{"compound": "VW2NbS8", "space_group": "Pmm2", "system": "+2% axial strain along [100] at fixed cross-section", "method": "PBE+D3(BJ)", "DOS near EF (about ±0.4 eV) [states/eV per atom]": 0.298, "spin polarisation in the vicinity of the Fermi level [%]": -16.90, "energy difference ΔE with respect to the unstrained lattice [meV per atom]": 4.151, "uniaxial normal stress (compression negative) [GPa]": 3.959}
{"compound": "Sn2HfGeP4", "space_group": "Cm", "method": "DFT (PBEsol)", "effective mass of electrons [m_0]": 0.65}
{"compound": "ordered PbZr0.5Ti0.5O3", "space_group": "Amm2", "system": "uniaxially strained by +1% along [010]", "method": "DFT (PBE)", "remark": "doubtful", "effective mass of electrons [m_0]": 1.10}
{"compound": "NbVN2", "space_group": "Pmm2", "system": "+1.6% biaxial strain in the (001) plane, other dimensions held", "method": "DFT (r2SCAN)", "remark": "without LO-TO splitting", "highest Γ-point phonon frequency [cm-1]": 609}
{"compound": "V3Fe3Co2", "space_group": "P-4m2", "method": "PET-OMat-S (machine-learned potential)", "C44 [GPa]": 98.23, "ν (Hill average)": 0.318, "polycrystalline P-wave velocity [km/s]": 6.248, "polycrystalline shear wave velocity [km/s]": 3.230, "elastic Debye temperature θD [K]": 472.4}
{"compound": "Ta3N5", "space_group": "Imm2", "system": "+3% biaxial strain in the (001) plane, other dimensions held", "method": "GLLB-SC", "calculated electronic band gap [eV]": 2.65}
{"compound": "ZrPdSi2", "space_group": "P4/mmm", "method": "DFT (r2SCAN)", "remark": "doubtful: it includes the strain energy of another functional's geometry", "formation enthalpy [eV per atom]": -0.53}
{"compound": "Hf2W5N7", "space_group": "C2/m", "method": "DFT (PBE)", "DOS near EF (about ±0.4 eV) [states/eV per atom]": 0.374}
{"compound": "NbCoPb", "space_group": "F-43m", "method": "DFT (PBE)", "volume per atom [Å3/atom]": 18.5}
{"compound": "ordered HgGa0.5Al0.5S2", "space_group": "I-4", "method": "DFT (PBE)", "DOS near EF (about ±0.2 eV) [states/eV per atom]": 0.697}
{"compound": "InZnH3", "space_group": "Pm-3m", "method": "DFT (PBEsol)", "D(EF) [states/eV per atom]": 0.171}
{"compound": "InC", "space_group": "P63mc", "method": "DFT (r2SCAN)", "DOS near EF (about ±0.2 eV) [states/eV per atom]": 0.643, "average band velocity magnitude at EF [10⁵ m/s]": 5.032}